Computed values

Fe2 Ta5 Ti1 (space group P-4m2, tetragonal) | r2SCAN+rVV10 | density of states within about 0.4 eV of the Fermi level: 0.814 states/eV per atom
Cd3 S2 Se1 Te2 Zn2 (space group Pm, monoclinic) | Stillinger-Weber (force field) | transverse speed of sound in a polycrystal: 2.358 km/s | elastic Debye temperature: 262.1 K
Ag3 Cl4 Li1 (space group I-42m, tetragonal), (100) facet, slab thickness = 5.8 Å | HSE06 | electron affinity: 4.04 eV
BaLa2Se3 (space group P-3m1), (10-10) surface, 11.3 Å film | r2SCAN+rVV10 | surface energy: 1.27 J/m²
Cd1 Mg1 Pb2 Se6 Sn2 (space group C2, monoclinic) | mTASK | calculated band gap: 0.99 eV
Hf2 Mo1 Zn2 (space group Cmmm, orthorhombic), (100) facet, slab thickness = 7.3 Å | r2SCAN+SOC (remark: doubtful: it includes the strain energy of another functional's geometry) | surface energy: 2.03 J/m²
As1 S2 Sb2 (space group C2/m, monoclinic), Sb-site Fe (Fe_Sb) (3-fold site), 1/12 substitution | r2SCAN+D3(BJ) | net spin moment of the cell: 4.998 μB | largest spin moment on one atom: 3.528 μB
Cd2 Hg1 Te3 (space group Pmn2₁, orthorhombic), (100) facet, slab thickness = 9.2 Å | PBEsol | calculated smallest direct gap: 1.114 eV
Ni2 Sb2 Sm1 (space group P4/nmm, tetragonal), (100) facet, slab thickness = 4.4 Å | PBEsol (remark: not the ground state) | mean distance to the nearest neighbour: 2.553 Å | distance between the film's outermost nuclei: 2.908 Å | shortest distance between two atoms: 2.488 Å
Ba3 Ca1 Sr2 (space group Cmmm, orthorhombic) | PBEsol | density of states within about 0.2 eV of the Fermi level: 1.293 states/eV per atom | shear modulus (Hill average): 6.33 GPa | Young's modulus (Hill average): 15.91 GPa | Poisson's ratio (Hill average): 0.256 | longitudinal speed of sound in a polycrystal: 2.415 km/s | transverse speed of sound in a polycrystal: 1.383 km/s
Br2 Cl4 Cs2 Sn1 (space group I4/mmm, tetragonal), Cl-site I (I_Cl), 1/16 substitution | EV93 | calculated gap between filled and empty levels: 2.221 eV
Pd3 S1 (space group Cmcm, orthorhombic), (100) facet, slab thickness = 3.7 Å | HSE06 | calculated band gap: 0.00 eV
cubic Rb₃Bi, (110) facet, slab thickness = 12.6 Å | AM05 | ionization potential: 1.51 eV
Al1 Bi4 Ga1 In4 P2 (space group C222, orthorhombic) | r2SCAN | calculated band gap: 0.00 eV
C1 N3 V1 W3 (space group P3m1, trigonal) | PBEsol (remark: without LO-TO splitting) | top optical phonon: 704 cm⁻¹
Rh2NiAl4 (space group R-3m), (0001) surface, 13.3 Å film | PBEsol | density of states within about 0.2 eV of the Fermi level: 0.360 states/eV per atom
Cu1 Rh3 (space group R-3m, rhombohedral), (10-10) facet, slab thickness = 7.7 Å | vdW-DF-C09 | density of states within about 0.2 eV of the Fermi level: 1.490 states/eV per atom
Al1 Cu2 (space group I4₁/amd, tetragonal), (001) facet, slab thickness = 5.6 Å | r2SCAN | calculated band gap: 0.00 eV
Ce1 Cs2 I6 (space group Fm-3m, cubic), (111) facet, slab thickness = 20.3 Å | r2SCAN | electron affinity: 5.05 eV
Al4 N2 P1 Sb1 (space group Cm, monoclinic) | r2SCAN (remark: doubtful: the cells may differ in a second way, such as a distortion that only some of them made, so their differences needn't come from the stated change) | density of states within about 0.4 eV of the Fermi level: 0.154 states/eV per atom
Si6 V2 W1 (space group C222, orthorhombic) | LDA (remark: doubtful: it includes the strain energy of another functional's geometry) | energy of formation: -0.51 eV per atom
manganese aluminum, (100)-oriented film, slab thickness of about 8 Å, indexed in the ordered cell, Al atoms nearest the surface replaced with Ga | r2SCAN | density of states within about 0.2 eV of the Fermi level: 0.508 states/eV per atom | spin polarisation near the Fermi level: -21.77 % | largest spin moment on one atom: 3.706 μB
Ca1 In7 Pt2 (space group I4/mmm, tetragonal), neutral In vacancy (V_In) (12-fold site), cell size N_atoms = 30 | vdW-DF-cx | density of states within about 0.4 eV of the Fermi level: 0.421 states/eV per atom
ScCu3Ga2 (space group P63/mmc), (10-10) surface, 7.2 Å film | HISS | calculated band gap: 0.00 eV